Simulation summary

Task: estimate the scalar-relativistic r²SCAN result for the C + Bi system (two neutral atoms in free space) (lowest electronic state found, the interaction energy over the bare nuclei's repulsion) (remark: not checked against measurements).
Answer: screening function of the repulsive pair potential at 0.5 Å 0.0579, screening function of the repulsive pair potential at 0.6 Å 0.0395 and screening function of the repulsive pair potential at 0.7 Å 0.0272

Q: What does optB88-vdW//rev-vdW-DF2 give for Al(acac)(CH3)2 on the Mo(111) surface (acac: acetylacetonate) (remark: the same calculation in rev-vdW-DF2 missed its lab check)?
A: The adsorption energy, with more negative values meaning stronger binding is -2.96 eV and the formation energy referenced to solid Al and gas-phase CH4, H2O and H2 is 1.35 eV.

Task: estimate the PBEsol ΔSCF on r²SCAN+rVV10 geometries result for a Cl atom (in ClH2Si; bonded to Si) of the adsorbed product of the step SiH2Cl2 → SiH2Cl* + Cl* on Cu(111) (clean surface) (coverage 1.14 per nm²) (remark: not checked against measurements; the product may have lower forms).
Answer: chemical shift of the chlorine 2p3/2 binding energy relative to chlorine bonded to silicon in SiH2Cl2 vapour, corrected by adding the work function of the adsorbate-free surface -2.68 eV

Task: estimate the B2GP-PLYP-D3(BJ)//ωB97X-D3(BJ) result for gaseous SiH2(OEt) (name: ethoxodihydridosilicon) (remark: not checked against measurements).
Answer: first vertical ionization energy 7.91 eV, AIE 6.82 eV, vertical electron affinity EA_v 0.46 eV, AEA 1.18 eV and VDE of the anion 1.89 eV

Q: What does PBEsol give for Cr_Ru at the prismatic ⟨a⟩ edge dislocation in hexagonal Ru (space group P63/mmc) (Burgers vector 1/3⟨11-20⟩, line along [0001], glide plane (1-100), one defect per 8.5 Å of line)?
A: The nearest-neighbor distance of Cr in the bulk is 2.6 angstrom and the Löwdin atomic charge on Cr (bulk) is 0.34 e.

Task: estimate the a mean-field microkinetic model on RPBE//rev-vdW-DF2 (worse than guessing on published processes) result for thermal ALD of NiSi2 on Si-terminated NiSi2(111) from NiCp(NO), then Si2Cl6, then H2 (doses: 10 Pa for 2 s then 100 Pa for 10 s then 100 Pa for 10 s, with 5 s purges) (remark: this model missed its lab check; growth from the precursor alone may be false; the model has no sink for the precursor's carbon, so any that stays limits growth; some by-products' volatility is assumed; saturation is unsure, as dense layers rebuild the surface; no growth of NiSi2; that may be false, as this functional puts deposition too far uphill).
Answer: net areal density of Ni atoms added per cycle at 100 °C 0.00 atoms/nm² and net areal density of Si atoms added per cycle at 100 °C 0.00 atoms/nm²

Q: What does optB88-vdW//rev-vdW-DF2 give for the reaction Rh(CH3C(O)CC(CH3)O)(acac)* → Rh(acac)* + CH3C(O)CC(CH3)O* on Al/Rh-terminated RhAl(110) (acac: acetylacetonate) (remark: the same calculation in rev-vdW-DF2 missed its lab check; the barrier may be too low, as DFT didn't follow the whole path)?
A: The barrier height from the adsorbed reactant to the transition state is 0.55 eV.

Task: estimate the LAK on r²SCAN geometries result for an O atom (bonded to 1 In and 2 Ga; to 1 In and 3 Ga without the defect; 2.02 Å from the defect) at an O vacancy (charge 0; the missing O was bonded to 2 Ga and 1 Zn; nearest metals Ga at 1.3 Å, Zn at 1.9 Å, Ga at 2.5 Å, Ga at 3.1 Å and Zn at 3.4 Å) in amorphous InGaZnO4 (remark: such values missed their lab check; a learned potential made the glass).
Answer: ¹⁷O QCC (C_Q) 2.95 MHz